first transition state in the aqueous cleavage of the Si-O bond of Si(NH2)2(OH)-OSiH3 (a cluster model of silicon oxynitride) by HF with HCl, 3 further explicit waters, etchant at 1 mol/L, its parts already together, associative path; at this point: Si-F forms and H transfer / ωB97M-V/SMD//B3LYP-D4 / WBI(Si–O_leaving): 0.72 / IAO partial charge of the central Si: 1.86 e / intrinsic atomic orbital (IAO) charge of the departing oxygen: -1.01 e / WBI of the forming Si–F bond: 0.15
first intermediate in the aqueous cleavage of the Si-O bond of Si(CH2OH)(OH)2-OSiH3 (a cluster model of a low-k film or a silane's monolayer) by HF with H3O⁺, 3 further explicit waters, etchant at 1 mol/L, its parts already together, associative path; at this point: adduct / ωB97M-V/SMD//B3LYP-D4 / WBI(Si–O_leaving): 0.47 / IAO partial charge of the central Si: 1.82 e / intrinsic atomic orbital (IAO) charge of the departing oxygen: -0.99 e / Wiberg bond index of the newly formed Si–F bond: 0.48
second transition state in the aqueous cleavage of the Si-O bond of SiH(CH3)2-OSiH3 (a cluster model of a silylated oxide or low-k film) by acid hydrolysis with H3O⁺, 3 further explicit waters, etchant at 1 mol/L, associative path; at this point: Si-O breaks / ωB97M-V/SMD//B3LYP-D4 / WBI(Si–O_leaving): 0.19 / IAO partial charge of the central Si: 1.36 e / intrinsic atomic orbital (IAO) charge of the departing oxygen: -0.87 e
first transition state in the aqueous cleavage of the Si-O bond of Si(OH)2F-OH by H3PO4 with H3O⁺, 3 further explicit waters, etchant at 1 mol/L, its parts already together, associative path; at this point: Si-O forms / ωB97M-V/SMD//B3LYP-D4 / WBI(Si–O_leaving): 0.74 / IAO partial charge of the central Si: 1.96 e / intrinsic atomic orbital (IAO) charge of the departing oxygen: -0.90 e / WBI of the forming Si–O bond: 0.22
the second transition state in the aqueous cleavage of the Si-O bond of Si(CF3)(OH)2-OSiH3 (a cluster model of a low-k film or a silane's monolayer) by HF2⁻, 3 further explicit waters, etchant at 1 mol/L, associative path; at this point: H transfer / ωB97M-V/SMD//B3LYP-D4 (remark: the vibrations don't confirm a saddle) / WBI(Si–O_leaving): 0.42 / IAO partial charge of the central Si: 1.78 e / intrinsic atomic orbital (IAO) charge of the departing oxygen: -0.89 e
the third intermediate in the aqueous cleavage of the Si-O bond of Si(OSiH3)2F-OSiH3 (a cluster model of SiO2) by water, 3 further explicit waters, in pure water, associative path; at this point: adduct / ωB97M-V/SMD//B3LYP-D4 / WBI(Si–O_leaving): 0.67 / intrinsic atomic orbital (IAO) charge of the departing oxygen: -1.01 e
first intermediate in the aqueous cleavage of the Si-O bond of SiF3-OAl(OH)2(H2O) (a cluster model of a silicate of Al) by water (helped by H3PO4), 3 further explicit waters, etchant at 1 mol/L, associative path; at this point: adduct / ωB97M-V/SMD//B3LYP-D4 / WBI(Si–O_leaving): 0.80 / IAO partial charge of the central Si: 1.97 e / intrinsic atomic orbital (IAO) charge of the departing oxygen: -1.08 e
fourth transition state in the aqueous cleavage of the Si-O bond of SiF3-OSi(OH)3 (a cluster model of SiO2) by water (helped by acetic acid), 3 further explicit waters, etchant at 1 mol/L, associative path; at this point: Si-O breaks / ωB97M-V/SMD//B3LYP-D4 / WBI(Si–O_leaving): 0.05 / IAO partial charge of the central Si: 2.03 e / intrinsic atomic orbital (IAO) charge of the departing oxygen: -0.91 e
the third transition state in the aqueous cleavage of the Si-O bond of Si(OH)2F-OH by HF2⁻ with NH4⁺, 3 further explicit waters, etchant at 1 mol/L, its parts already together, associative path; at this point: Si-O breaks / ωB97M-V/SMD//B3LYP-D4 / WBI(Si–O_leaving): 0.20 / IAO partial charge of the central Si: 2.01 e / intrinsic atomic orbital (IAO) charge of the departing oxygen: -0.78 e
TS1 for Si–O cleavage by H₃PO₄ in the SiO₂ cluster model SiF₃-OSiH₃ in aqueous solution, 2 further explicit waters, etchant at 1 mol/L, associative path; at this point: Si-O forms / ωB97M-V/SMD//B3LYP-D4 / WBI(Si–O_leaving): 0.77 / IAO partial charge of the central Si: 2.08 e / intrinsic atomic orbital (IAO) charge of the departing oxygen: -1.02 e / WBI of the forming Si–O bond: 0.21
the third transition state in the aqueous cleavage of the Si-O bond of SiF3-OAl(OH)2(H2O) (a cluster model of a silicate of Al) by HF2⁻, 3 further explicit waters, etchant at 1 mol/L, associative path; at this point: Si-F forms and 2 H transfers / ωB97M-V/SMD//B3LYP-D4 / WBI(Si–O_leaving): 0.56 / IAO partial charge of the central Si: 2.06 e / intrinsic atomic orbital (IAO) charge of the departing oxygen: -0.87 e / WBI of the forming Si–F bond: 0.07
intermediate in the aqueous cleavage of the Si-O bond of SiF-O at a corner of the prism Si6O9, on the edge between its two triangles, whose other corners bear H (a cluster model of SiO2) by OH⁻, 3 further explicit waters, etchant at 1 mol/L, associative path; at this point: adduct / ωB97M-V/SMD//B3LYP-D4 / WBI(Si–O_leaving): 0.63 / IAO partial charge of the central Si: 1.90 e / intrinsic atomic orbital (IAO) charge of the departing oxygen: -1.01 e